| Crystal | Symmetry | Theory | Result | measured |
|---|---|---|---|---|
| BeAl2SnN4 | Pc | DFT-r2SCAN | mass density 4.60 g cm⁻³; decomposition energy ΔEd (compound minus competing phases) 42 meV per atom; cohesive energy 5.20 eV per atom | - |
| Ba3H5I | Cmcm | DFT-r2SCAN | mass density 4.57 g cm⁻³; decomposition energy ΔEd (compound minus competing phases) 11 meV per atom; cohesive energy 3.02 eV per atom | - |
| Ba2CaAs2 | P21/c | r2SCAN+rVV10 | mass density 4.39 g cm⁻³; decomposition energy ΔEd (compound minus competing phases) 4 meV per atom; cohesive energy 3.94 eV per atom | - |
| ZrRhGe | F-43m | DFT-r2SCAN | mass density 7.78 g cm⁻³; decomposition energy ΔEd (compound minus competing phases) 210 meV per atom; cohesive energy 5.80 eV per atom; N(EF) 1.66 per eV per atom | - |
| monoclinic GaTe | - | DFT-r2SCAN | mass density 5.10 g cm⁻³; decomposition energy ΔEd (compound minus competing phases) -96 meV per atom; cohesive energy 2.99 eV per atom | density = 5.44 g/cm³ (monoclinic) |
| CoNi2 | Immm | DFT-r2SCAN | mass density 9.24 g cm⁻³; decomposition energy ΔEd (compound minus competing phases) 6 meV per atom; cohesive energy 4.69 eV per atom; N(EF) 0.75 per eV per atom | - |
| Ba2RhGa | R3m | r2SCAN+rVV10 | mass density 5.12 g cm⁻³; decomposition energy ΔEd (compound minus competing phases) 22 meV per atom; cohesive energy 3.79 eV per atom; N(EF) 0.94 per eV per atom | - |
| Zn28PdO30 | P31m | DFT-r2SCAN | mass density 5.81 g cm⁻³; decomposition energy ΔEd (compound minus competing phases) 48 meV per atom; cohesive energy 3.75 eV per atom | - |
| Hf2Te | P63/mmc | DFT-r2SCAN | mass density 11.41 g cm⁻³; decomposition energy ΔEd (compound minus competing phases) 85 meV per atom; cohesive energy 5.49 eV per atom; N(EF) 0.35 per eV per atom | - |
| PbCu6MnW8O32 | P1 | r2SCAN+U | mass density 7.83 g cm⁻³; decomposition energy ΔEd (compound minus competing phases) 27 meV per atom | - |
| Co3Ni4ZnGa4 | Pmma | DFT-r2SCAN | mass density 8.91 g cm⁻³; decomposition energy ΔEd (compound minus competing phases) 40 meV per atom; cohesive energy 4.06 eV per atom; N(EF) 0.60 per eV per atom | - |
| Sr2AuO2Cl | R-3m | DFT-r2SCAN | mass density 5.49 g cm⁻³; decomposition energy ΔEd (compound minus competing phases) -13 meV per atom; cohesive energy 4.65 eV per atom | - |
| Hf12PbGe4C6Bi | P-6 | DFT (LDA) | mass density 12.79 g cm⁻³; decomposition energy ΔEd (compound minus competing phases) 47 meV per atom; N(EF) 0.38 per eV per atom | - |
| Ti12Pt2C6N5 | R-3m | DFT-r2SCAN | mass density 6.96 g cm⁻³; cohesive energy 6.85 eV per atom; N(EF) 0.38 per eV per atom | - |
| V3(PO4)2 | Pmna | r2SCAN+U | mass density 4.23 g cm⁻³; decomposition energy ΔEd (compound minus competing phases) 37 meV per atom | - |
| HfMn2Al5 | I4/mmm | DFT-r2SCAN | mass density 5.79 g cm⁻³; decomposition energy ΔEd (compound minus competing phases) -7 meV per atom; cohesive energy 4.24 eV per atom; N(EF) 0.33 per eV per atom | - |